First-principles data

crystal	symmetry	case	functional	remark	result
TiTa8	I4/mmm	(100) surface, 9.8 Å film	SOGGA	-	density of states N(E) averaged over approximately E_F ± 0.2 eV 0.905 states/eV per atom
TaNb2Co9	-	(0001)-oriented film, thickness t ≈ 12 Å (ordered-cell indices), Pt substitution at the outermost Co sites	DFT-r2SCAN	-	density of states N(E) averaged over approximately E_F ± 0.2 eV 0.366 states/eV per atom; spin polarisation of the electronic states near the Fermi level -58.33 %; largest atomic spin magnetic moment 0.863 μB
SrBiAs	Cmcm, #63	(001) facet, film thickness 8.7 Å	HSE12	doubtful: the cells may differ in a second way, such as a distortion that only some of them made, so their differences needn't come from the stated change	density of states N(E) averaged over approximately E_F ± 0.2 eV 0.245 states/eV per atom
La2Pd2SiAs	P-6m2, #187	(11-20) facet, film thickness 8.6 Å	optPBE-vdW	-	density of states N(E) averaged over approximately E_F ± 0.2 eV 0.722 states/eV per atom
Ti4InC2P	P-6m2, #187	(11-20) facet, film thickness 6.2 Å	DFT (LDA)	-	density of states N(E) averaged over approximately E_F ± 0.2 eV 0.664 states/eV per atom
AgCuS6	C2/m, #12	ultrathin sheet, 2-layer-thick film	r²SCAN+D3(BJ)	-	density of states N(E) averaged over approximately E_F ± 0.2 eV 0.330 states/eV per atom
Hf3MoRu2	-	(110)-oriented film, roughly 11 Å in thickness, outermost Ru sites occupied by Co	DFT-PBEsol	-	density of states N(E) averaged over approximately E_F ± 0.2 eV 0.964 states/eV per atom
Ru4PdSi5	P4/mmm	(110) surface, 8.3 Å film	DFT (LDA)	-	density of states N(E) averaged over approximately E_F ± 0.2 eV 0.427 states/eV per atom
Hf4SnC2Se	P-6m2	(11-20) surface, 5.0 Å film	DFT-HSE06	-	density of states N(E) averaged over approximately E_F ± 0.2 eV 0.488 states/eV per atom
Sc2BiO2	I4/mmm	(101) surface, 3.5 Å film	DFT (LDA)	-	density of states N(E) averaged over approximately E_F ± 0.2 eV 0.307 states/eV per atom
NbPd2	Immm	(010) surface, 11.7 Å film	DFT (LDA)	-	density of states N(E) averaged over approximately E_F ± 0.2 eV 0.901 states/eV per atom
Ru3ZnSi2	P4/mmm, #123	(101) facet, film thickness 11.1 Å	MS-PBEl	doubtful	density of states N(E) averaged over approximately E_F ± 0.2 eV 0.615 states/eV per atom
Ca2MgRh3	P63/mmc, #194	(10-10) facet, film thickness 14.2 Å	vdW-DF3-opt1	-	density of states N(E) averaged over approximately E_F ± 0.2 eV 0.899 states/eV per atom
Sb3Te2Se2	C2/m	(110) surface, 12.2 Å film	optB88-vdW	-	density of states N(E) averaged over approximately E_F ± 0.2 eV 0.275 states/eV per atom
Co3Sn4	R-3m, #166	(0001) facet, film thickness 8.8 Å	r²SCAN+rVV10	-	density of states N(E) averaged over approximately E_F ± 0.2 eV 0.709 states/eV per atom
BaZrIr	P4/nmm, #129	(100) facet, film thickness 11.7 Å	r²SCAN+SOC	-	density of states N(E) averaged over approximately E_F ± 0.2 eV 1.145 states/eV per atom
TiTaO4	P2/c, #13	(010) facet, film thickness 5.6 Å	DFT-PBEsol	-	density of states N(E) averaged over approximately E_F ± 0.2 eV 0.539 states/eV per atom; spin polarisation of the electronic states near the Fermi level 85.53 %; largest atomic spin magnetic moment 0.564 μB
Zr3Ni4Si2	P-62m	(10-10) surface, 5.4 Å film	DFT-r2SCAN	-	density of states N(E) averaged over approximately E_F ± 0.2 eV 0.936 states/eV per atom
CoIn	P6/mmm, #191	(10-10) facet, film thickness 10.4 Å	DFT-PBEsol	-	density of states N(E) averaged over approximately E_F ± 0.2 eV 1.259 states/eV per atom; largest atomic spin magnetic moment 1.397 μB
TaRuCoGa	F-43m, #216	(110) facet, film thickness 8.5 Å	DFT-r2SCAN	-	density of states N(E) averaged over approximately E_F ± 0.2 eV 0.574 states/eV per atom; spin polarisation of the electronic states near the Fermi level 8.60 %; largest atomic spin magnetic moment 1.169 μB
TiNb2Ru3	P4/mmm, #123	(110) facet, film thickness 10.7 Å	MS0	-	density of states N(E) averaged over approximately E_F ± 0.2 eV 0.809 states/eV per atom
Ru5Rh	Cm, #8	(010) facet, film thickness 8.1 Å	vdW-DF2	-	density of states N(E) averaged over approximately E_F ± 0.2 eV 1.538 states/eV per atom
α-tungsten monoboride	I41/amd, #141	-	optB88-vdW	-	density of states N(E) averaged over approximately E_F ± 0.2 eV 0.307 states/eV per atom
EuZn2Sn2	P4/nmm, #129	(100) facet, film thickness 4.5 Å	HISS	doubtful	density of states N(E) averaged over approximately E_F ± 0.2 eV 0.428 states/eV per atom; spin polarisation of the electronic states near the Fermi level -12.43 %